Computed values

| crystal | system | method | remark | result |
|---|---|---|---|---|
| aqueous-phase conversion of [NbOCl(OH)3(H2O)]⁻ to [NbOCl(OH)4]²⁻ with release of H⁺ | - | LC-ωPBE-D3(BJ)/SMD//B3LYP-D4 with no outer waters and a literature proton hydration energy | the same calculation in ωB97M-V/SMD missed its lab check; the method's mean absolute error on like measurements is 4.1 log units | pKa at 25 °C 11.3 |
| aqueous protolytic equilibrium [Cr(H$_2$PO$_4$)(H$_2$O)$_5$]²⁺ ⇄ [Cr(HPO$_4$)(H$_2$O)$_5$]⁺ + H⁺ | ligand, in any protonation state: phosphate | ωB97M-V/SMD//B3LYP-D4 with no outer waters and a literature proton hydration energy | this method missed its lab check; the method's mean absolute error on like measurements is 4.1 log units | pKa at 25 °C -3.4; standard Gibbs energy of reaction at 25 °C -19.2 kJ/mol |